DFT results

formula; space group; case; theory; remark; result
gas-phase dissociative ionization e⁻ + Hf(NMe2)2(OEt) → Hf(NMe2)(OEt) + NMe2⁺ + 2 e⁻; -; -; B2GP-PLYP-D3(BJ)//ωB97X-D3(BJ); "not checked against measurements; a ground state's spin is unsure; the ion is taken intact, though it has a lower isomer"; thermochemical threshold at 0 K 12.56 eV
amorphous HfO2 with 6.7 OH per nm²; -; "reaction C2F3O2* + H* → CF3COOH at a full inhibitor layer of CF3COOH (bound by CF3COOH + OH* → C2O2F3* + H2O; 4.2 per nm²), 1.19 nm² cell"; transition-state theory on ωB97M-V//r2SCAN+rVV10; "r2SCAN+rVV10 missed its lab check on layers' densities and losses; an upper limit; one patch of a glass that a learned potential made; the loss may only thin the layer"; "log10(net TOF / s⁻¹) at 150 °C, without competing reactions -7.0; log10(net TOF / s⁻¹) at 250 °C, without competing reactions -3.2; log10(net TOF / s⁻¹) at 350 °C, without competing reactions -0.7; log10(net TOF / s⁻¹) at 450 °C, without competing reactions 1.2"
a free-standing (001) film of 6 cation layers cut from monoclinic (P21/c) HfO2; -; 2×1 cell, bare, doped with 2 La for Hf and 1 O vacancy per 53 Å² cell, dopants in the middle layers; PBEsol on r2SCAN+rVV10 geometries; "not checked against measurements; the doped film is only metastable"; "dopant solution energy (source: hexagonal La2O3, sink: monoclinic HfO2) 0.952 eV per La; absolute value of the change in the vacuum potential jump on dopant incorporation 0.54 eV"
alpha-quartz SiO2; P3_221; complex formed by a germanium atom occupying a silicon lattice site and a carbon atom occupying a silicon lattice site, charge +1, C1 symmetry, local vibrational mode: the highest of 2; DFT-r2SCAN; its lab check passed, but had no case like this; "wave number within the harmonic approximation 1522 cm^-1; harmonic LVM frequency (defect carbon as ¹³C instead of ¹²C) 1482 cm^-1; harmonic LVM frequency with one ¹⁶O located 1.28 Å from the defect C replaced by ¹⁸O 1506 cm^-1"
amorphous ternary oxide containing gallium and zinc in a mole ratio of 1 to 1; -; "Zn atom (neighbours O at 2.02, 2.02, 2.08, 2.10 and 2.12 Å; nearest metal Ga at 2.90 Å; 4.94 Å from the defect) at an O vacancy (charge +1; the missing O was bonded to 2 Ga and 1 Zn; nearest metals Ga at 1.6 Å, Ga at 1.8 Å, Zn at 2.5 Å, Ga at 3.0 Å and Zn at 3.3 Å)"; DFT-r2SCAN; "a learned potential made the glass; this form is never the stable one in HSE06"; "s-projected atomic spin population (PAW sphere) 0.002 electrons; l = 1 projected spin population in the atom's PAW augmentation sphere 0.002 electrons; d-projected spin population within the atomic PAW sphere 0.004 electrons"
amorphous ternary oxide containing indium and gallium in a mole ratio of 1 to 1; -; "In atom (bonded to 5 O; 3.44 Å from the defect) at an O vacancy holding two H (charge 0; as two H on metals; the missing O was bonded to 1 In and 2 Ga; nearest metals Ga at 1.9 Å, Ga at 2.0 Å, In at 2.2 Å, In at 3.2 Å and Ga at 3.2 Å)"; DFT-r2SCAN; "not checked against measurements; a learned potential made the glass; with the core hole its sign may differ"; "initial-state In 1s core-level binding energy shift relative to the In average in the defect-free film 0.68 eV; initial-state In 1s core-level binding energy shift relative to the same atom in the defect-free structure 0.04 eV"
an isolated pair of neutral Mo and Ru atoms; -; lowest electronic state found, positive if the Ru end is positive; scalar-relativistic r2SCAN; -; "permanent dipole moment (PDM) at R = 0.3 Å 0.76 D; permanent dipole moment (PDM) at R = 0.35 Å 0.51 D; permanent dipole moment (PDM) at R = 0.4 Å 0.18 D; permanent dipole moment (PDM) at R = 0.45 Å -0.92 D; permanent dipole moment (PDM) at R = 0.5 Å -1.17 D; permanent dipole moment (PDM) at R = 0.6 Å 0.04 D"
gas-phase dissociative ionization e⁻ + iPrOH → iPr⁺ + OH + 2 e⁻; -; parent molecule: isopropanol; r2SCAN-D4//ωB97X-D3(BJ); -; thermochemical threshold at 0 K 11.13 eV
gaseous Zn(allyl)Cl; -; name: (allyl)chlorozinc; r2SCAN-D4//ωB97X-D3(BJ); not checked against measurements; "ionization energy without geometry relaxation 8.90 eV; IE_ad 8.41 eV; EA_adiab 0.62 eV; anion VDE 1.62 eV"
gaseous Ir(dmae)2; -; name: bis(2-dimethylaminoethoxo)iridium; ωB97M-V//ωB97X-D3(BJ); not checked against measurements; IE_ad 5.77 eV
gaseous YH3; -; name: yttrium trihydride; ωB97M-V//ωB97X-D3(BJ); -; "E(cation//rearranged cation) − E(cation//neutral) -2.29 eV; energy change of the anion on relaxation from the neutral geometry -0.19 eV"
an extra Ru atom in hydrogenated amorphous silicon carbide (SiC:H) with 42% H; -; mean over cells' lowest sites; DFT-r2SCAN; "not checked against measurements; the glass is a bond-switching model"; "(0/1+) thermodynamic transition level above the valence band edge 0.06 eV; (1−/0) thermodynamic transition level above the valence band edge 2.20 eV"
reaction Ir(C2H4)2(acac)* → Ir(C2H4)(acac)* + C2H4* on Ir(111); -; acac: acetylacetonate; harmonic transition-state theory on RPBE//rev-vdW-DF2; "it probably has a faster way to split; DFT didn't follow the whole path; the reactant is unbound in this method, so this means little"; "base-10 logarithm of the forward reaction rate constant in s⁻¹ at 200 °C 7.4; base-10 logarithm of the forward reaction rate constant in s⁻¹ at 300 °C 8.3; base-10 logarithm of the forward reaction rate constant in s⁻¹ at 400 °C 9.0"
an isolated pair of neutral Lu and Ir atoms; -; lowest electronic state found, head-on collision, by centre-of-mass energy; scalar-relativistic ωB97M-V; not checked against measurements; "r_min at 300 eV 0.977 Å; r_min at 1000 eV 0.757 Å; r_min at 3000 eV 0.577 Å"
the gas-phase ligand exchange Rh(CH2CHCH2)3 + AlCl3 → Rh(CH2CHCH2)2Cl + Al(CH2CHCH2)Cl2; -; -; transition-state theory with Eckart tunneling on PBE0-D3(BJ)//ωB97X-D3(BJ); "not checked against measurements; in ωB97M-V at 300 °C it's limited by the products' separation, so only an upper bound; overstated, as the saddle lies below the reactants"; "base-10 logarithm of the limiting high-pressure rate constant k_∞ in cm³ molecule⁻¹ s⁻¹ at 100 °C -19.6; base-10 logarithm of the limiting high-pressure rate constant k_∞ in cm³ molecule⁻¹ s⁻¹ at 200 °C -17.1; base-10 logarithm of the limiting high-pressure rate constant k_∞ in cm³ molecule⁻¹ s⁻¹ at 300 °C -15.4; base-10 logarithm of the limiting high-pressure rate constant k_∞ in cm³ molecule⁻¹ s⁻¹ at 400 °C -14.2"
a vacancy of O at the 180° domain wall on (10-10) in wurtzite ZnO; -; the zigzag inversion boundary IDB*, charge +2, one defect per 201 Å² of wall, wall moving held flat; PBEsol on r2SCAN+rVV10 geometries; "not checked against measurements; uncorrected for its images' field, which can attract the wall"; "activation energy of the single wall step that crosses the defect, taken in the easier direction 2.040 eV; harder-direction activation barrier for a domain-wall step across the defect 2.488 eV; overall DW propagation barrier across the defect site (easier direction) 3.104 eV; overall DW propagation barrier across the defect site (harder direction) 3.106 eV"
[Ca(C2O4)(H2O)6](aq); -; "dodecahedral, singlet, ligand bound by 2 carboxyl O; ligand, in any protonation state: oxalate"; B3LYP-D4/C-PCM with no outer waters; -; "O–H bond length of the H with the most positive partial charge 0.969 Å; zero-point vibrational energy 437.1 kJ mol⁻¹; number of atoms directly bonded to the calcium atom 8"
gas-phase dissociation SiH3(hmds) → SiH2(hmds) + H; -; hmds: bis(trimethylsilyl)amido; ωB97M-V//ωB97X-D3(BJ); not checked against measurements; bond cleavage energy at 0 K 3.89 eV
aqueous cleavage of the In-O bond of [In(OH)3-OSi(OH)3]⁻ (a cluster model of a silicate of In) by HF with H3O⁺; -; 3 extra explicit H2O, [preassociated etchant] = 1 M, via initial coordination of the entering group to the metal; ωB97M-V/SMD//B3LYP-D4; "this method missed its lab check; includes the metal's uptake of water; the metal may hold too few waters; forms with a further bridge, which can be much lower, were left out"; "Gibbs free energy of the reactant complex relative to the separated reactants at 25 °C -86.0 kJ mol⁻¹; G_rel of the 1st TS (forming In–F bond, 25 °C, zero at separated reactants) -72.3 kJ mol⁻¹; relative Gibbs energy of intermediate 1 (bond intact, new group other than H2O on the metal center, 25 °C, separated reactants = 0) -108.3 kJ mol⁻¹; Gibbs free energy of TS2 (2 H transfers) relative to the separated reactants at 25 °C -79.0 kJ mol⁻¹; relative Gibbs energy ΔG of INT2 (bond uncleaved, incoming non-water group bound to the metal, 25 °C, separated reactants as zero) -85.7 kJ mol⁻¹; G_rel of the 3rd TS (In-O bond-breaking step, T = 25 °C, zero at isolated reactants) -71.8 kJ mol⁻¹"
Si(100) 2×1 with both atoms of every dimer bearing one H; -; "etch step (*Si)2Si(OH)2 + HF(g) → (*Si)SiF(OH)2 + *SiH (HF breaking the Si-Si back bond; once the site has reacted with 1 H2O), A = 1.18 nm² per surface cell"; transition-state theory on HSE06-D3(BJ)//r2SCAN+rVV10; r2SCAN+rVV10 missed its lab check on barriers; "log10 of the reaction rate per free site (s⁻¹) from the gas at 1 Torr and 25 °C -17.6; log10 of the reaction rate per free site (s⁻¹) from the gas at 1 Torr and 250 °C -9.0; log10 of the reaction rate per free site (s⁻¹) from the gas at 1 Torr and 600 °C -4.3; log10 k (k in s⁻¹) at 25 °C, starting from the adsorbed state -13.4; log10 k (k in s⁻¹) at 250 °C, starting from the adsorbed state -2.3; log10 k (k in s⁻¹) at 600 °C, starting from the adsorbed state 3.6"
adsorbate layer of CHC on Si-terminated RhSi(011) with the MnP structure (axes c > a > b); -; lateral cell area: 1.58 nm²; RPBE//rev-vdW-DF2; not checked against measurements; "E_form per adsorbate (mean, 0.6 nm⁻², reference states CH4(g), H2(g)) 3.91 eV; E_form per adsorbate (mean, 2.5 nm⁻², reference states CH4(g), H2(g)) 3.89 eV; E_form per adsorbate (mean, 3.2 nm⁻², reference states CH4(g), H2(g)) 4.06 eV; E_form per adsorbate (mean, 8.8 nm⁻², reference states CH4(g), H2(g)) 4.51 eV; E_form per adsorbate (mean, 10.1 nm⁻², reference states CH4(g), H2(g)) 4.59 eV"
gas-phase reaction La(vinyl)Cl2 → LaCl2 + vinyl; -; -; r2SCAN-D4//PBE0-D3(BJ); not checked against measurements; bond dissociation enthalpy at 298 K 317.0 kJ mol⁻¹
Br⁻ formation from gaseous SiFClBr2 by electron-induced ion-pair dissociation, leaving SiFClBr⁺; -; -; r2SCAN-D4//ωB97X-D3(BJ); not checked against measurements; thermochemical threshold at 0 K 8.71 eV
monoclinic ZnGaInO4; P2/m; complex formed by a tin atom occupying an indium lattice site and a nitrogen atom occupying an oxygen lattice site, ordered cations, ground-state configuration in each charge state; DFT-r2SCAN; "the pair may not be bound; not checked against measurements"; "Ω_rel for q = +1 with E_F at the valence-band maximum 2.9 Å³; relaxation volume for q = +1, E_F at the CBM 6.0 Å³"